First-principles data

Task: estimate the HSE06 hybrid DFT result for a C dangling bond (backed by three C, a C on a Si site of the top layer) with added Br near the interface of SiO2 on the polar faces of 4H-SiC (model 4) (at a depth of 1.1 Å in 4H-SiC, measured from interface 1 between its Si face (0001) and SiO₂) (remark: one site in one model; the site was built around H, so may be tight; a lower structure may be missing; its depth differs with its charge; not checked against measurements).
Answer: dissociation energy for release of a free Br atom, defect charge q = 0 in both initial and final states 1.43 eV, Eb(Br) (free-atom reference, EF = EV of 4H-SiC, positive if bound) -0.05 eV, Br binding energy Eb (free-atom reference, positive if bound, EF at 4H-SiC midgap) 1.43 eV and binding energy relative to an isolated Br atom with the Fermi level at the conduction band minimum of 4H-SiC (positive = bound) 1.43 eV

Task: estimate the ωB97M-V/SMD//B3LYP-D4 with no outer waters result for [Pt(NH₂OH)(OH)(H₂O)₂]⁺ dissolved in water (square planar, singlet, ligand bound by 1 amine N, protonated at O on N; ligand, in any protonation state: hydroxylamine).
Answer: Pt–N(amino) WBI 0.51, WBI of the Pt–O(hydroxide) bond 0.54 and platinum–water Wiberg bond order (WBO) 0.29

Q: What does r2SCAN+rVV10 give for perovskite BaTiO₃:Mg,Nb (1 Mg_Ti + 2 Nb_Ti per 8 f.u.) (space group Cm, lowest-energy configuration sampled, fully relaxed at zero pressure) (remark: not checked against measurements)?
A: The average bond length at the Ba sites is 2.850 angstrom, the shortest Ba–X bond (X = any bonded atom) is 2.743 angstrom, the effective co-ordination number of barium is 11.9, the maximum displacement of barium atoms from their ideal sites is 0.13 angstrom, the average bond length at the Mg sites is 2.109 angstrom and the shortest Mg–X bond (X = any bonded atom) is 2.097 angstrom.

Task: estimate the PBEsol on HSE06 geometries result for Co substituting for Hf in hafnium(IV) silicate in I4₁/amd, No. 141 (charge -2, spin 3/2, about Cs symmetry, nucleus: Co with 6 O at 2.05 to 2.33 Å, part of the defect and with the most spin) (remark: not checked against measurements).
Answer: cobalt-59 electric quadrupole coupling constant eQV_zz/h -92.6 MHz

Task: estimate the optB88-vdW//rev-vdW-DF2 result for the H abstraction step Rh(N,N′-dimethylacetamidinate)(CO)₂* → Rh(CH₃NC(CH₃)NCH₂)(CO)₂* + H* on rhodium(111) at an O precoverage of 10.2 nm⁻² (1.57 nm² cell, Me-amd: N,N'-dimethylacetamidinate) (remark: the same calculation in rev-vdW-DF2 missed its lab check on clean surfaces' barriers).
Answer: forward activation barrier from the adsorbed reactant 0.73 eV

Q: What does RPBE//rev-vdW-DF2 give for SiH₃N(CH₃)₂(a) → N(CH₃)₂(a) + SiH₃(a) on Si-terminated CoSi₂(111) with 1.8 adsorbed PF₃ per nm² (surface cell area 1.12 nm²) (remark: a lower path may have been missed; any barrier to entering the layer is left out)?
A: The saddle-point energy with respect to the gaseous reactant is 0.74 eV.

Task: estimate the HSE06 hybrid DFT result for F substituting for N next to Mn substituting for Ga in wurtzite gallium mononitride (net spin moment: 4 μB for charge +2, 5 μB for charge +1) (remark: such barriers missed their lab check, and real ones can be far lower).
Answer: Marcus barrier for electron capture in charge state +2 1.03 eV, Eb,p (classical, CC diagram, q = +1 before capture) 0.00 eV and hole capture barrier from Marcus theory (initial charge state +1) 0.00 eV

Task: estimate the r2SCAN+rVV10//rev-vdW-DF2 result for Al(CH₃)₂F* dissociation to Al(CH₃)₂* + F* at the (111) surface of platinum (remark: the same calculation in rev-vdW-DF2 missed its lab check; the barrier may be far too high, as the path may not begin at the reactant's lowest pose; a reactant or product has no intact minimum).
Answer: saddle-point energy with respect to the gaseous reactant -1.14 eV

Q: What does TASK on r2SCAN geometries give for crystalline InAlP₂ (P-4m2) with 3.4×10²⁰ cm⁻³ of Ge impurities at 3.12% In-site occupancy (ordered alloy, neutral dopants in a periodic supercell, undoped r2SCAN lattice parameters, without SOC) (remark: not checked against measurements; one dopant per cell can't show mixed charge states)?
A: The ratio of free-carrier concentration in the host bands to dopant concentration is 0.00.

Task: estimate the r2SCAN on r2SCAN+rVV10 geometries result for a C atom (in C2H3O2; bonded to 2 O and C) of the adsorbed product of the step OH* + AcOH → OAc* + H2O on (001)-oriented anatase TiO₂ after surface hydroxylation (4.7 × 10¹⁴ terminal OH groups/cm²) (surface coverage 0.78 nm⁻²) (remark: the real surface's full reconstruction is left out; the product may have lower forms; less sure, as electrons probably drifted into a level that the hole pulls down).
Answer: atoms-in-molecules (AIM) charge on C with the core vacancy present and its charge counted 0.49 e and adsorbate Bader electron gain in the core-hole state (overstates charge transfer) 0.27

Task: estimate the HSE06 hybrid DFT result for Sn on Hf's site next to interstitial Cu in monoclinic HfO2 in P21/c (charge +2, spin 1/2, about C1 symmetry, nucleus: O with 1 Cu at 1.93 Å, 2 Hf at 2.14 to 2.22 Å and 1 Sn at 2.15 Å, 1.93 Å from the atom with the most spin).
Answer: Np↑ − Np↓ in the atom's PAW sphere 0.073 electrons

Q: What does r2SCAN+rVV10 give for a neutral Mg atom on Ga's site in H-capped GaP(001)-2×2 (a single H on every dimer, surface cell of 1.18 nm²) (remark: this method missed its lab check)?
A: The segregation energy from the tenth atomic layer to the second atomic layer (negative if favourable) is -0.50 eV, the segregation energy from the tenth atomic layer to the fourth atomic layer (negative if favourable) is -0.40 eV, the segregation energy from the tenth atomic layer to the sixth atomic layer (negative if favourable) is 0.01 eV and the segregation energy from the tenth atomic layer to the eighth atomic layer (negative if favourable) is -0.06 eV.

Task: estimate the transition-state theory on rev-vdW-DF2//r2SCAN+rVV10 result for the reaction O-Si(SiCl3)Cl2* + H2O → O-Si(SiCl3)Cl(OH)* + HCl (co-reactant's ligand exchange; following O-H* + Si2Cl6 → O-Si(SiCl3)Cl2* + HCl; the grafted Si is bonded to one O and two OH of the surface; SiCl3 = trichlorosilyl) on hydroxylated α-Al2O3(0001), with 15.3 bridging OH per nm² (1.37 nm² cell) (remark: r2SCAN+rVV10 missed its lab check on barriers; the products lie above the transition state; the saddle may be that of another motion).
Answer: log10(kf/s⁻¹) at 300 °C starting from the adsorbed pre-reaction complex 8.0 and log10(kf/s⁻¹) at 400 °C starting from the adsorbed pre-reaction complex 8.7

Task: estimate the DFT-LDA result for antipolar orthorhombic (Pbca) HfO2 with Mg on 3.12% of the cation sites and Nb on 6.25% of the cation sites (stress-free, one quasi-random Hf29Nb2MgO64 cell) (remark: not checked against measurements).
Answer: smallest pseudocubic lattice constant 4.936 angstrom, intermediate axis length of the pseudocubic unit cell 4.992 angstrom and long-axis lattice parameter of the pseudocubic cell 5.166 angstrom

Task: estimate the DD-PBE0 on HSE06 geometries result for Be on Al's site next to Ge on Al's site in wurtzite AlN in P63mc (charge +1, spin 1/2, about C1 symmetry, nucleus: Be with 3 N at 1.70 to 1.77 Å, part of the defect, 2.56 Å from the atom with the most spin).
Answer: isotropic hyperfine coupling constant for ⁹Be 1.52 MHz, dipolar hyperfine coupling constant T of ⁹Be (A∥ = a_iso + 2T) -0.61 MHz, beryllium-9 nuclear quadrupole coupling constant (NQCC) 1.98 MHz and spin density integrated over the atom's Voronoi cell 0.008 electrons

Q: What does r2SCAN meta-GGA give for a Zn atom (bonded to 4 O; to 5 O without the defect; 2.46 Å from the defect) at an O vacancy holding two H (charge 0; as two H on metals; the missing O was bonded to 3 In and 1 Zn; nearest metals In at 2.0 Å, In at 2.1 Å, In at 2.4 Å, Zn at 2.7 Å and In at 3.3 Å) in amorphous In-Zn oxide (In:Zn = 2:1) (remark: such values missed their lab check; a learned potential made the glass)?
A: The ⁶⁷Zn NMR quadrupolar coupling parameter C_Q is 30.3 MHz and the quadrupolar asymmetry is 0.74.